First-principles data

r2SCAN + T-matrix and Boltzmann transport predicts that Mn substituting for Al (Mn_Al) in alpha-alumina (space group R-3c) (1 × 10^20 defects per cm^3, each with charge -1 and 5 unpaired electrons, no scattering by free carriers, mean over crystal directions) (remark: this method missed its lab check on dopants that give free carriers; the defect's scattering is probably a little low; leaves out scattering by the defect's spin or reorientation) has a relative decrease in lattice thermal conductivity κ_L at 300 K of 19 % and an additional thermal resistivity at 300 K of 5.8 m K/kW.
ωB97X-D3(BJ) predicts that gaseous ZrF4(py) (name: tetrafluoro(pyridine)zirconium) has a largest angle subtended at Zr by F and N of 177 deg.